Computed values

r2SCAN+rVV10 gives a free-standing ZrO2 slab (parent phase: non-polar orthorhombic Pbcn, orientation: (100), cation layers: 6) (indexed on a 5.0 × 5.6 × 5.2 Å cell, with 2 H2O taken up on each face per 29 Å² cell) (remark: not checked against measurements; the Pbcn crystal isn't quite a minimum) a cation Bader charge averaged over cation layer 1 on both sides (layer 1 = outermost) of 2.70 e, a cation Bader charge averaged over cation layer 2 on both sides (layer 1 = outermost) of 2.68 e and a cation Bader charge averaged over cation layer 3 on both sides (layer 1 = outermost) of 2.68 e.
r2SCAN+rVV10 predicts that a free-standing (001) film of 6 cation layers cut from tetragonal (P42/nmc) HfO2 (indexed on a 3.6 × 3.6 × 5.2 Å cell, with 1 × (O replaced by 2 Cl) on each face per 25 Å² cell) (remark: not checked against measurements; the film left that phase as it relaxed, and what it became depends on the search) has a mean Bader charge of the cations in cation layer 1 from the higher-vacuum-level face of 2.53 e, a mean Bader charge of the cations in cation layer 2 from the higher-vacuum-level face of 2.64 e, a mean Bader charge of the cations in cation layer 3 from the higher-vacuum-level face of 2.65 e, a mean Bader charge of the cations in cation layer 4 from the higher-vacuum-level face of 2.65 e, a mean Bader charge of the cations in cation layer 5 from the higher-vacuum-level face of 2.65 e and a mean Bader charge of the cations in cation layer 6 from the higher-vacuum-level face of 2.56 e.
r2SCAN+rVV10 predicts that an M-phase (P21/c) Hf0.5Zr0.5O2 (110) film with 8 layers of metal ions and vacuum on both sides (Hf and Zr in alternate planes, at +1.5% biaxial strain, bare) (remark: not checked against measurements) has a mean Bader charge of the cations in cation layer 1 from the higher-vacuum-level face of 2.59 e, a mean Bader charge of the cations in cation layer 2 from the higher-vacuum-level face of 2.65 e, a mean Bader charge of the cations in cation layer 3 from the higher-vacuum-level face of 2.66 e, a mean Bader charge of the cations in cation layer 4 from the higher-vacuum-level face of 2.66 e, a mean Bader charge of the cations in cation layer 5 from the higher-vacuum-level face of 2.66 e and a mean Bader charge of the cations in cation layer 6 from the higher-vacuum-level face of 2.66 e.